Computed values

PET-OMat-S (machine-learned potential) run on CrTiN [P4/nmm] finished: formation energy = -1.15 eV atom⁻¹
PET-OMAD-S (machine-learned potential) run on ordered Hf0.5Zr0.5B [Amm2] (remark: without LO-TO splitting) finished: highest-frequency Γ mode without LO–TO splitting = 628 cm^-1
GGA-PBEsol run on MoTi3C2N2 [P4mm] finished: wavenumber of the lowest-lying optical phonon at the Brillouin zone centre (negative if imaginary) = 157.4 cm^-1
WC run on SnCdCs2Cl6 [Fm-3m] finished: formation energy = -1.62 eV atom⁻¹
GGA-PBEsol run on GaIn3TeS3 [Pm], +1.5% (001) biaxial strain, out-of-plane dimension fixed (remark: doubtful) finished: static relative permittivity = 23.2
PET-OMat-S (machine-learned potential) run on MgHgTe2 [I-42d] finished: VRH shear modulus G = 12.29 GPa, E_Hill = 32.98 GPa, C11 = 43.44 GPa, C12 = 29.94 GPa, C13 = 29.96 GPa, C33 = 45.94 GPa
GGA-PBEsol run on ordered PbSe0.5Te0.5 [C2/m] finished: formation energy = -0.45 eV atom⁻¹
r2SCAN meta-GGA run on Al2SnFe3 [P4/mmm] (remark: doubtful: it relaxed to a cell whose proportions differ from the given one's by over 8%) finished: formation energy = 0.07 eV atom⁻¹
MACE-MPA-0 (machine-learned potential) run on Ga4P3N [Pm-3m] finished: formation energy = 0.14 eV atom⁻¹
GGA-PBEsol run on B2 AgSc finished: bulk elastic modulus = 92 GPa
r2SCAN meta-GGA run on Ca4N2HI [R-3m] finished: static relative permittivity = 15.1
PET-MAD-S 1.6 (machine-learned potential) run on LaPd2Pt2Ag [Imm2] finished: cell volume per atom = 18.6 Å³/atom
MACE-MPA-0 (machine-learned potential) run on B3AlP2Sb2 [P3m1] (remark: doubtful: it relaxed to a cell whose proportions differ from the given one's by over 8%) finished: VRH shear modulus G = 36.28 GPa, E_Hill = 97.11 GPa, C11 = 149.3 GPa, C12 = 69.89 GPa, C13 = 73.22 GPa, C33 = 171.7 GPa
BLYP run on Zn2Cu4Y [I4/mmm] finished: electronic DOS in a window of about ±0.2 eV centered on the Fermi energy = 0.461 states/eV per atom
r2SCAN meta-GGA run on InGa4Al2As7 [R3m] finished: wavenumber of the lowest-lying optical phonon at the Brillouin zone centre (negative if imaginary) = 34.33 cm^-1, lattice thermal conductivity at 300 K, averaged over x, y and z = 22.11 W m⁻¹ K⁻¹, κ_l,avg (300 K, no isotope scattering) = 22.37 W m⁻¹ K⁻¹
TM run on PdPtHf2 [P4/mmm] finished: electronic DOS in a window of about ±0.2 eV centered on the Fermi energy = 0.882 states/eV per atom, mean Fermi velocity ⟨v_F⟩ = 5.370 10⁵ m/s
PET-OMat-S (machine-learned potential) run on Cd3S2Te [I-4m2] finished: lattice thermal conductivity at 300 K, averaged over x, y and z = 4.395 W m⁻¹ K⁻¹, lattice thermal conductivity perpendicular to the c axis at 300 K = 4.984 W m⁻¹ K⁻¹, κ_l,avg (300 K, no isotope scattering) = 4.480 W m⁻¹ K⁻¹
r2SCAN meta-GGA run on CdCu4Sc [F-43m], (110) biaxial strain, ε = +2.4% finished: wavenumber of the lowest-lying optical phonon at the Brillouin zone centre (negative if imaginary) = 105.7 cm^-1
r2SCAN meta-GGA run on Co2Si2Ge [P-3m1] finished: cell volume per atom = 12.3 Å³/atom
SevenNet-l3i5 (machine-learned potential) run on SnIn2Rh2 [P-3m1] finished: cell volume per atom = 20.1 Å³/atom
DFT-LDA run on InYSe3 [R3m] (remark: doubtful: it includes the strain energy of another functional's geometry) finished: formation energy = -1.17 eV atom⁻¹
DD-RSH-CAM+SOC run on HfGeO4 [I41/a], +1.2% biaxial strain in the (001) plane finished: calculated electronic band gap = 7.51 eV
GGA-PBEsol run on TiPd3Zn2 [P4/mmm] finished: net magnetic moment μ = 0.05 μB/atom
rev-vdW-DF2 run on TaLaBa2O6 [Fm-3m] finished: calculated E_g (direct) = 3.568 eV